* Na2HfO3 (sodium hafnate) (space group C2/m): DD-r2SCANH with spin-orbit coupling calculated energy band gap 8.02 eV
* CaY4GaS4 (space group I4/m), (310) face: r2SCAN meta-GGA vacuum work function 3.02 eV
* hexagonal Y3Ge5 (space group P-62c), (10-11) face: r2SCAN meta-GGA surface energy γ 0.99 J/m^2
* Bi2CdO4 (space group R-3m): r2SCAN+rVV10 net magnetic moment μ 0.00 μ_B/atom
* Sc4SeS5 (space group C2/m): r2SCAN meta-GGA D_calc 3.14 g cm⁻³, E_hull (compound itself excluded from the hull) 95 meV atom⁻¹, E_coh 5.39 eV/atom
* BaRuSi (space group P4/nmm): r2SCAN meta-GGA net magnetic moment μ 0.00 μ_B/atom
* MnCoPtGe (space group F-43m): r2SCAN meta-GGA net magnetic moment μ 1.50 μ_B/atom
* LiSiSe2 (space group P-1): r2SCANh calculated minimum vertical gap between the valence and conduction bands 2.69 eV, calculated E_g (with SOC) 2.63 eV, D_calc 3.53 g cm⁻³, E_hull (compound itself excluded from the hull) -3 meV atom⁻¹
* LiCr4N5 (space group R-3m): r2SCAN meta-GGA atomic volume 8.9 Å³/atom
* HfTi4N4 (space group I4/m), face: (0 0 1): r2SCAN meta-GGA average surface energy of the equilibrium crystal shape 1.60 J/m^2, area fraction of the dominant facet family in the Wulff shape 66 %, flatness of the Wulff construction 1.02, elongation of the crystal's equilibrium form 1, Wadell sphericity of the Wulff polyhedron 0.81, energy of formation of a 5 nm nanocrystal -1.601 eV/atom
* TaGaAs (space group I4/mmm), (001) surface: r2SCAN meta-GGA vacuum work function 5.31 eV
* PdPt3Hg4 (space group P4/mmm), (301) face: DFT (PBEsol) surface energy γ 1.05 J/m^2
* SiOSe (space group Pnma): rev-vdW-DF2 net magnetic moment μ 0.00 μ_B/atom
* Ca3PbSnAs2Se2 (space group R-3m): r2SCAN+rVV10 calculated energy band gap 0.74 eV
* YScO2(O2) (space group Cm): HSE06 hybrid DFT calculated minimum vertical gap between the valence and conduction bands 5.60 eV
* Ca2Cu(PO4)2 (space group C2/m), (001) face: r2SCAN+U+rVV10 ionisation energy 7.05 eV